First-principles data

According to r²SCAN+rVV10, a free-standing (111) film of 5 cation layers cut from polar orthorhombic (Pca21) Hf0.5Zr0.5O2 (polar axis c, Hf and Zr in alternate planes, with 1 × (F⁻ added on the positive face and O replaced by F on the negative face) per 45 Å² cell) (remark: not checked against measurements; the k-mesh can miss a band edge) has an ionization energy at the positive polar face of 7.43 eV, an ionisation energy at the polarisation's negative face of 6.93 eV, an EA (positive polar face) of 3.12 eV, an EA (negative polar face) of 2.63 eV and a calculated bandgap (counting any surface states) of 4.30 eV.
At the HSE06 on r²SCAN+rVV10 geometries level, a free-standing HfO2 slab (parent phase: monoclinic P21/c, orientation: (011), cation layers: 8) (after replacement of 3 O with 3 NH per 37 Å² on each of the two surfaces) (remark: not checked against measurements; sensitive to the arrangement of H; the k-mesh can miss a band edge) shows a mean IE of the two faces of 5.88 eV, a mean electron affinity of the two faces of 1.18 eV and a calculated bandgap (counting any surface states) of 4.70 eV.
At the one-shot HSE06 on r²SCAN+rVV10 orbitals and geometries level, an unsupported 4-cation-layer ZrO2 (001) slab cleaved from the tetragonal P42/nmc phase (Miller indices refer to a 3.6 × 3.6 × 5.2 Å cell, 2 O per 26 Å² cell on each surface replaced by 2 F each) (remark: not checked against measurements; the film left that phase as it relaxed, and what it became depends on the search; the k-mesh can miss a band edge) shows a mean IE of the two faces of 8.79 eV, a mean electron affinity of the two faces of 3.16 eV and a calculated bandgap (counting any surface states) of 5.63 eV.